First-principles data

formula; symmetry; case; method; remark; result; experiment
zinc telluride; R3m, No. 160; -; DSH; -; calculated direct band gap 2.577 eV; ZnTe (zinc blende, F-43m): band gap 2.25 eV
Ca2Se3; P-1, No. 2; -; DFT-HSE06; -; "calculated direct band gap 1.756 eV; Hill shear modulus 19.67 GPa; polycrystalline Young's modulus (Hill) 51.70 GPa; Hill-averaged Poisson ratio 0.315; polycrystalline longitudinal sound velocity 4.280 km/s; polycrystalline transverse sound velocity 2.227 km/s"; -
Sn5S2Te3; R-3m, No. 166; on the lattice of Pb5S2Te3; DFT-HSE06; -; calculated direct band gap 0.342 eV; -
C2H8MgN2O4Se2; P21/c, No. 14; at 8 GPa; r2SCAN+rVV10; -; calculated direct band gap 3.705 eV; -
HfPt2Se4Te2; Cm; +2% biaxial strain in the (001) plane, other dimensions held; HSE06+D3(BJ); -; calculated direct band gap 0.940 eV; -
Pb2HfCaO6; P4mm, No. 99; -; DFT-PBEsol; -; calculated direct band gap 1.808 eV; -
Cd3PbTe4; R3m, No. 160; -; DFT-HSE06; -; calculated direct band gap 1.728 eV; -
MgPbAsO4F; C2/c, No. 15; on the lattice of CaMgAsO4F; B3LYP; -; calculated direct band gap 5.272 eV; -
Cd3Zn4SSe6; Cm; +1.5% uniaxial strain along [010]; DFT-PBEsol; -; calculated direct band gap 0.849 eV; -
Be2Hg3S5; R3m, No. 160; -; DFT-HSE06; -; calculated direct band gap 1.132 eV; -
MgCd2Zn2O5; I-4m2; +0.8% biaxial strain in the (001) plane; vdW-DF2; -; calculated direct band gap 0.715 eV; -
Ga2Zn3CdAg2S8; P1, No. 1; +3% uniaxial strain along [010]; DFT (LDA); -; calculated direct band gap 1.219 eV; -
TiSi3O8; P2/m, No. 10; +1.5% biaxial strain in the (001) plane; optB88-vdW; -; calculated direct band gap 1.227 eV; -
HfH2S2; C2/m, No. 12; -; TASK; -; calculated direct band gap 2.940 eV; -
In2MgSe2Te2; C2, No. 5; -; DFT-HSE06; -; "calculated direct band gap 1.890 eV; harmonic mean of the directional hole effective masses 0.328 m0"; -
Au2KPO4; I-42m, No. 121; -; DFT-HSE06; doubtful; calculated direct band gap 1.834 eV; -
LaFCl2; P63/mmc, No. 194; -; PBEsol+D3(BJ); doubtful: it relaxed to a cell whose proportions differ from the given one's by over 8%; calculated direct band gap 4.105 eV; -
Ga3ScN4; P-43m, No. 215; -; r2SCAN+SOC; -; calculated direct band gap 2.915 eV; -
Hg2SnZn3S6; P1, No. 1; -; DFT-HSE06; -; "calculated direct band gap 1.984 eV; Hill shear modulus 12.15 GPa; polycrystalline Young's modulus (Hill) 34.10 GPa; Hill-averaged Poisson ratio 0.404; polycrystalline longitudinal sound velocity 3.771 km/s; polycrystalline transverse sound velocity 1.514 km/s"; -
Ga6InAs7; R3m, No. 160; -; GW (G0W0 from r2SCAN); -; calculated direct band gap 1.132 eV; -
LuHOSe; P21/m, No. 11; -; DFT-HSE06; -; calculated direct band gap 3.800 eV; -
SrCaWO5; P1; -; DFT-HSE06; -; calculated direct band gap 5.266 eV; -
Sr2ZrTiO6; P4/mmm; on the lattice of Ba2ZrTiO6; DD-r2SCANH; -; "calculated direct band gap 4.063 eV; median optical excitation energy 9.155 eV"; -
HfSiO4; F-43m; +2.4% uniaxial strain along [110], other dimensions held; DD-RSH-CAM; -; calculated direct band gap 9.444 eV; -